Computed values

Crystal; Space group; Case; experimental value; Theory; Remark; Result
Cs5CuSbAs; R3m; -; -; r²SCAN+D3(BJ)+SOC; -; volume per atom 41 A^3/atom
CuAuSn; I4/mmm; +1% biaxial strain in the (001) plane; -; r²SCAN; -; "lattice parameter a 4.161 Å; length of lattice vector c 12.65 Å; D_calc 11.51 g/cm3; mean NN distance 2.683 Å; shortest Cu–X distance (X in the first shell) 2.653 Å; longest Cu–X distance (X = first-shell neighbor) 2.942 Å"
rock-salt hafnium carbide; -; +0.5% uniaxial strain along [110]; unstrained HfC (face-centred cubic, Fm-3m): density 12.7 g/cm³ (theoretical density); r²SCAN; -; "D_calc 12.62 g/cm3; mean NN distance 2.318 Å; shortest Hf–X distance (X in the first shell) 2.318 Å; longest Hf–X distance (X = first-shell neighbor) 2.325 Å; avg. transverse strain ε_T -0.093 %"
ZrTiPd2Cu2In2; P-4m2; -; -; r²SCAN; without LO-TO splitting; highest Γ-point phonon frequency 218 1/cm
TaWGe; P4/nmm; -; -; r²SCAN; -; ρλ along the c-axis 21.86 10⁻¹⁶ Ω m²
W2TaMo3; P4mm; on the lattice of Ti2TaMo3; -; HSE06; -; calculated E_gap 0.0 eV
Sc2CSe; P63/mmc; on the lattice of Y2CSe; -; HSE12s; -; calculated E_gap 0.5 eV
Li4SrBi2; R-3m; -; -; PET-OMAD-S (machine-learned potential); -; volume per atom 24 A^3/atom